scalar-relativistic Hartree-Fock predicts that the N + Pt system (two neutral atoms in free space) (lowest electronic state found, relative to the separated-atom limit) (remark: not checked against measurements) has a pair interaction energy at an interatomic distance of 0.2 Å of 8551.2 eV, a pair interaction energy at an interatomic distance of 0.25 Å of 5272.2 eV, a pair interaction energy at an interatomic distance of 0.3 Å of 3437.8 eV, a pair interaction energy at an interatomic distance of 0.35 Å of 2304.8 eV, a pair interaction energy at an interatomic distance of 0.4 Å of 1596.2 eV and a pair interaction energy at an interatomic distance of 0.45 Å of 1140.6 eV. scalar-relativistic MP2 predicts that an isolated pair of neutral Zr and Te atoms (lowest electronic state found, relative to the separate atoms) (remark: not checked against measurements) has a pair interaction energy at an interatomic distance of 0.9 Å of 383.4 eV, a pair interaction energy at an interatomic distance of 1 Å of 251.5 eV, a pair interaction energy at an interatomic distance of 1.1 Å of 169.5 eV, a pair interaction energy at an interatomic distance of 1.2 Å of 115.4 eV, a pair interaction energy at an interatomic distance of 1.3 Å of 78.56 eV and a pair interaction energy at an interatomic distance of 1.5 Å of 35.70 eV. scalar-relativistic ωB97M-V gives the Ne + Hf system (two neutral atoms in free space) (lowest electronic state found, relative to the separated-atom limit) (remark: not checked against measurements) a pair interaction energy at an interatomic distance of 0.25 Å of 6891.1 eV, a pair interaction energy at an interatomic distance of 0.3 Å of 4442.8 eV, a pair interaction energy at an interatomic distance of 0.35 Å of 2942.6 eV, a pair interaction energy at an interatomic distance of 0.4 Å of 2023.3 eV, a pair interaction energy at an interatomic distance of 0.45 Å of 1438.5 eV and a pair interaction energy at an interatomic distance of 0.5 Å of 1046.2 eV. scalar-relativistic r²SCAN predicts that an isolated pair of neutral Ti and W atoms (lowest electronic state found, relative to the separate atoms) (remark: not checked against measurements; r2SCAN's free Ti atom has a configuration that isn't the lowest in CCSD(T); lacks spin-orbit coupling, which matters here) has a pair interaction energy at an interatomic distance of 1 Å of 125.1 eV, a pair interaction energy at an interatomic distance of 1.1 Å of 74.14 eV, a pair interaction energy at an interatomic distance of 1.2 Å of 43.20 eV, a pair interaction energy at an interatomic distance of 1.3 Å of 24.16 eV, a pair interaction energy at an interatomic distance of 1.4 Å of 12.61 eV and a pair interaction energy at an interatomic distance of 1.5 Å of 5.642 eV. scalar-relativistic ωB97M-V gives an isolated pair of neutral Cl and Cs atoms (lowest electronic state found, relative to the separate atoms) (remark: not checked against measurements) a pair interaction energy at an interatomic distance of 1.2 Å of 86.18 eV, a pair interaction energy at an interatomic distance of 1.3 Å of 58.76 eV, a pair interaction energy at an interatomic distance of 1.4 Å of 39.92 eV, a pair interaction energy at an interatomic distance of 1.5 Å of 27.28 eV, a pair interaction energy at an interatomic distance of 1.6 Å of 18.57 eV and a pair interaction energy at an interatomic distance of 1.8 Å of 7.671 eV. scalar-relativistic MP2 predicts that an isolated pair of neutral La atoms (lowest electronic state found, relative to the separate atoms) (remark: not checked against measurements) has a pair interaction energy at an interatomic distance of 2.6 Å of -2.667 eV. scalar-relativistic LDA predicts that the Li + Bi system (two neutral atoms in free space) (lowest electronic state found, relative to the separated-atom limit) (remark: not checked against measurements) has a pair interaction energy at an interatomic distance of 0.4 Å of 810.0 eV, a pair interaction energy at an interatomic distance of 0.45 Å of 588.6 eV, a pair interaction energy at an interatomic distance of 0.5 Å of 438.9 eV and a pair interaction energy at an interatomic distance of 0.6 Å of 259.3 eV. scalar-relativistic PBE0 gives the H + Mn system (two neutral atoms in free space) (lowest electronic state found, relative to the separated-atom limit) (remark: not checked against measurements) a pair interaction energy at an interatomic distance of 0.6 Å of 35.56 eV, a pair interaction energy at an interatomic distance of 0.7 Å of 20.57 eV, a pair interaction energy at an interatomic distance of 0.8 Å of 12.01 eV, a pair interaction energy at an interatomic distance of 0.9 Å of 6.769 eV, a pair interaction energy at an interatomic distance of 1 Å of 3.455 eV and a pair interaction energy at an interatomic distance of 1.1 Å of 1.345 eV. scalar-relativistic Hartree-Fock gives an isolated pair of neutral H and Cs atoms (lowest electronic state found, relative to the separate atoms) (remark: not checked against measurements) a pair interaction energy at an interatomic distance of 0.25 Å of 738.7 eV, a pair interaction energy at an interatomic distance of 0.3 Å of 499.5 eV, a pair interaction energy at an interatomic distance of 0.35 Å of 350.7 eV, a pair interaction energy at an interatomic distance of 0.4 Å of 255.6 eV, a pair interaction energy at an interatomic distance of 0.45 Å of 192.5 eV and a pair interaction energy at an interatomic distance of 0.5 Å of 148.9 eV. scalar-relativistic ωB97M-V predicts that the Ar + Ru system (two neutral atoms in free space) (lowest electronic state found, relative to the separated-atom limit) (remark: not checked against measurements) has a pair interaction energy at an interatomic distance of 2 Å of 1.755 eV, a pair interaction energy at an interatomic distance of 2.2 Å of 0.891 eV, a pair interaction energy at an interatomic distance of 2.4 Å of 0.549 eV, a pair interaction energy at an interatomic distance of 2.6 Å of 0.259 eV, a pair interaction energy at an interatomic distance of 2.8 Å of 0.122 eV and a pair interaction energy at an interatomic distance of 3 Å of 0.055 eV. scalar-relativistic LDA gives the I + W system (two neutral atoms in free space) (lowest electronic state found, relative to the separated-atom limit) (remark: not checked against measurements) a pair interaction energy at an interatomic distance of 0.4 Å of 8426.2 eV, a pair interaction energy at an interatomic distance of 0.45 Å of 5825.9 eV, a pair interaction energy at an interatomic distance of 0.5 Å of 4163.5 eV, a pair interaction energy at an interatomic distance of 0.6 Å of 2282.7 eV, a pair interaction energy at an interatomic distance of 0.7 Å of 1306.4 eV and a pair interaction energy at an interatomic distance of 0.8 Å of 772.6 eV. scalar-relativistic CCSD(T) gives the Nb + Ba system (two neutral atoms in free space) (lowest electronic state found, relative to the separated-atom limit) (remark: not checked against measurements) a pair interaction energy at an interatomic distance of 0.35 Å of 8666.1 eV, a pair interaction energy at an interatomic distance of 0.4 Å of 5966.8 eV, a pair interaction energy at an interatomic distance of 0.45 Å of 4298.8 eV, a pair interaction energy at an interatomic distance of 0.5 Å of 3194.4 eV, a pair interaction energy at an interatomic distance of 0.6 Å of 1831.1 eV and a pair interaction energy at an interatomic distance of 0.7 Å of 1063.8 eV. scalar-relativistic ωB97M-V predicts that the Br + Os system (two neutral atoms in free space) (lowest electronic state found, relative to the separated-atom limit) (remark: not checked against measurements) has a pair interaction energy at an interatomic distance of 0.35 Å of 9070.6 eV, a pair interaction energy at an interatomic distance of 0.4 Å of 6218.7 eV, a pair interaction energy at an interatomic distance of 0.45 Å of 4389.2 eV, a pair interaction energy at an interatomic distance of 0.5 Å of 3135.2 eV, a pair interaction energy at an interatomic distance of 0.6 Å of 1640.0 eV and a pair interaction energy at an interatomic distance of 0.7 Å of 922.7 eV. scalar-relativistic LDA predicts that an isolated pair of neutral Cr and Ba atoms (lowest electronic state found, relative to the separate atoms) (remark: not checked against measurements) has a pair interaction energy at an interatomic distance of 1.3 Å of 40.94 eV, a pair interaction energy at an interatomic distance of 1.4 Å of 25.82 eV, a pair interaction energy at an interatomic distance of 1.5 Å of 16.00 eV, a pair interaction energy at an interatomic distance of 1.6 Å of 9.626 eV, a pair interaction energy at an interatomic distance of 1.8 Å of 3.055 eV and a pair interaction energy at an interatomic distance of 2 Å of 0.732 eV. scalar-relativistic PBE0 predicts that the W + Os system (two neutral atoms in free space) (lowest electronic state found, relative to the separated-atom limit) (remark: not checked against measurements; lacks spin-orbit coupling, which matters here) has a pair interaction energy at an interatomic distance of 1.1 Å of 164.1 eV, a pair interaction energy at an interatomic distance of 1.2 Å of 97.45 eV, a pair interaction energy at an interatomic distance of 1.3 Å of 56.72 eV, a pair interaction energy at an interatomic distance of 1.4 Å of 31.46 eV, a pair interaction energy at an interatomic distance of 1.5 Å of 16.08 eV and a pair interaction energy at an interatomic distance of 1.6 Å of 6.843 eV. scalar-relativistic PBE0 gives the Sc + Ir system (two neutral atoms in free space) (lowest electronic state found, relative to the separated-atom limit) (remark: not checked against measurements; lacks spin-orbit coupling, which matters here) a pair interaction energy at an interatomic distance of 1.6 Å of -0.057 eV and a pair interaction energy at an interatomic distance of 1.8 Å of -4.114 eV. scalar-relativistic MP2 gives the Cu + Kr system (two neutral atoms in free space) (lowest electronic state found, relative to the separated-atom limit) (remark: not checked against measurements) a pair interaction energy at an interatomic distance of 2.4 Å of 0.286 eV and a pair interaction energy at an interatomic distance of 2.6 Å of 0.170 eV. scalar-relativistic Hartree-Fock predicts that the B + Cd system (two neutral atoms in free space) (lowest electronic state found, relative to the separated-atom limit) (remark: not checked against measurements) has a pair interaction energy at an interatomic distance of 0.125 Å of 10929.1 eV, a pair interaction energy at an interatomic distance of 0.15 Å of 7950.2 eV, a pair interaction energy at an interatomic distance of 0.2 Å of 4711.1 eV, a pair interaction energy at an interatomic distance of 0.25 Å of 2981.2 eV, a pair interaction energy at an interatomic distance of 0.3 Å of 1959.2 eV and a pair interaction energy at an interatomic distance of 0.35 Å of 1338.2 eV. scalar-relativistic LDA gives the Li + Ne system (two neutral atoms in free space) (lowest electronic state found, relative to the separated-atom limit) (remark: not checked against measurements) a pair interaction energy at an interatomic distance of 0.05 Å of 6308.5 eV, a pair interaction energy at an interatomic distance of 0.07 Å of 4059.0 eV, a pair interaction energy at an interatomic distance of 0.1 Å of 2456.2 eV, a pair interaction energy at an interatomic distance of 0.125 Å of 1744.3 eV, a pair interaction energy at an interatomic distance of 0.15 Å of 1289.1 eV and a pair interaction energy at an interatomic distance of 0.2 Å of 759.9 eV. scalar-relativistic Hartree-Fock gives the Tl + Pb system (two neutral atoms in free space) (lowest electronic state found, relative to the separated-atom limit) (remark: not checked against measurements) a pair interaction energy at an interatomic distance of 1 Å of 436.8 eV and a pair interaction energy at an interatomic distance of 1.1 Å of 282.4 eV. scalar-relativistic Hartree-Fock gives an isolated pair of neutral Ca and Ru atoms (lowest electronic state found, relative to the separate atoms) (remark: not checked against measurements) a pair interaction energy at an interatomic distance of 0.25 Å of 9238.6 eV, a pair interaction energy at an interatomic distance of 0.3 Å of 6158.4 eV, a pair interaction energy at an interatomic distance of 0.35 Å of 4192.0 eV, a pair interaction energy at an interatomic distance of 0.4 Å of 2912.6 eV, a pair interaction energy at an interatomic distance of 0.45 Å of 2095.0 eV and a pair interaction energy at an interatomic distance of 0.5 Å of 1546.2 eV. scalar-relativistic LDA gives the Na + Fe system (two neutral atoms in free space) (lowest electronic state found, relative to the separated-atom limit) (remark: not checked against measurements) a pair interaction energy at an interatomic distance of 1 Å of 48.66 eV, a pair interaction energy at an interatomic distance of 1.1 Å of 30.28 eV, a pair interaction energy at an interatomic distance of 1.2 Å of 18.76 eV, a pair interaction energy at an interatomic distance of 1.3 Å of 11.89 eV, a pair interaction energy at an interatomic distance of 1.4 Å of 7.647 eV and a pair interaction energy at an interatomic distance of 1.5 Å of 4.706 eV. scalar-relativistic MP2 predicts that an isolated pair of neutral Ti and Zn atoms (lowest electronic state found, relative to the separate atoms) (remark: not checked against measurements) has a pair interaction energy at an interatomic distance of 0.5 Å of 1151.6 eV, a pair interaction energy at an interatomic distance of 0.6 Å of 605.2 eV, a pair interaction energy at an interatomic distance of 0.7 Å of 345.8 eV, a pair interaction energy at an interatomic distance of 0.8 Å of 211.3 eV, a pair interaction energy at an interatomic distance of 0.9 Å of 133.9 eV and a pair interaction energy at an interatomic distance of 1 Å of 85.76 eV. scalar-relativistic CCSD(T) predicts that the C + Kr system (two neutral atoms in free space) (lowest electronic state found, relative to the separated-atom limit) (remark: not checked against measurements) has a pair interaction energy at an interatomic distance of 0.9 Å of 72.33 eV, a pair interaction energy at an interatomic distance of 1 Å of 45.16 eV, a pair interaction energy at an interatomic distance of 1.1 Å of 28.19 eV, a pair interaction energy at an interatomic distance of 1.2 Å of 17.70 eV, a pair interaction energy at an interatomic distance of 1.3 Å of 11.23 eV and a pair interaction energy at an interatomic distance of 1.4 Å of 7.225 eV. scalar-relativistic ωB97M-V gives the Y + Bi system (two neutral atoms in free space) (lowest electronic state found, relative to the separated-atom limit) (remark: not checked against measurements; lacks spin-orbit coupling, which matters here) a pair interaction energy at an interatomic distance of 1.8 Å of 13.68 eV, a pair interaction energy at an interatomic distance of 2 Å of 5.290 eV, a pair interaction energy at an interatomic distance of 2.2 Å of 0.999 eV, a pair interaction energy at an interatomic distance of 2.4 Å of -0.925 eV and a pair interaction energy at an interatomic distance of 2.6 Å of -1.523 eV. scalar-relativistic MP2 gives an isolated pair of neutral Si and Cs atoms (lowest electronic state found, relative to the separate atoms) (remark: not checked against measurements) a pair interaction energy at an interatomic distance of 0.7 Å of 520.2 eV, a pair interaction energy at an interatomic distance of 0.8 Å of 328.8 eV, a pair interaction energy at an interatomic distance of 0.9 Å of 219.0 eV, a pair interaction energy at an interatomic distance of 1 Å of 152.3 eV, a pair interaction energy at an interatomic distance of 1.1 Å of 108.2 eV and a pair interaction energy at an interatomic distance of 1.2 Å of 76.74 eV. scalar-relativistic Hartree-Fock predicts that the V + Lu system (two neutral atoms in free space) (lowest electronic state found, relative to the separated-atom limit) (remark: not checked against measurements) has a pair interaction energy at an interatomic distance of 2.2 Å of 1.481 eV. scalar-relativistic ωB97M-V predicts that the Ga + Ir system (two neutral atoms in free space) (lowest electronic state found, relative to the separated-atom limit) (remark: not checked against measurements) has a pair interaction energy at an interatomic distance of 0.8 Å of 473.3 eV and a pair interaction energy at an interatomic distance of 0.9 Å of 286.5 eV. scalar-relativistic PBE0 predicts that an isolated pair of neutral Ni and Ga atoms (lowest electronic state found, relative to the separate atoms) (remark: not checked against measurements) has a pair interaction energy at an interatomic distance of 1.2 Å of 34.39 eV, a pair interaction energy at an interatomic distance of 1.3 Å of 20.46 eV, a pair interaction energy at an interatomic distance of 1.4 Å of 11.91 eV, a pair interaction energy at an interatomic distance of 1.5 Å of 6.586 eV, a pair interaction energy at an interatomic distance of 1.6 Å of 3.274 eV and a pair interaction energy at an interatomic distance of 1.8 Å of 0.021 eV. scalar-relativistic LDA gives an isolated pair of neutral Al and Cl atoms (lowest electronic state found, relative to the separate atoms) (remark: not checked against measurements) a pair interaction energy at an interatomic distance of 1.5 Å of 1.771 eV, a pair interaction energy at an interatomic distance of 1.6 Å of -1.414 eV and a pair interaction energy at an interatomic distance of 1.8 Å of -4.645 eV. scalar-relativistic CCSD(T) gives the Sr + Y system (two neutral atoms in free space) (lowest electronic state found, relative to the separated-atom limit) (remark: not checked against measurements) a pair interaction energy at an interatomic distance of 1 Å of 209.8 eV, a pair interaction energy at an interatomic distance of 1.1 Å of 142.9 eV, a pair interaction energy at an interatomic distance of 1.2 Å of 98.13 eV, a pair interaction energy at an interatomic distance of 1.3 Å of 67.86 eV, a pair interaction energy at an interatomic distance of 1.4 Å of 47.52 eV and a pair interaction energy at an interatomic distance of 1.5 Å of 33.53 eV. scalar-relativistic PBE0 gives the Fe + In system (two neutral atoms in free space) (lowest electronic state found, relative to the separated-atom limit) (remark: not checked against measurements) a pair interaction energy at an interatomic distance of 0.7 Å of 600.4 eV, a pair interaction energy at an interatomic distance of 0.8 Å of 363.4 eV, a pair interaction energy at an interatomic distance of 0.9 Å of 232.1 eV, a pair interaction energy at an interatomic distance of 1 Å of 150.8 eV, a pair interaction energy at an interatomic distance of 1.1 Å of 99.10 eV and a pair interaction energy at an interatomic distance of 1.2 Å of 65.16 eV.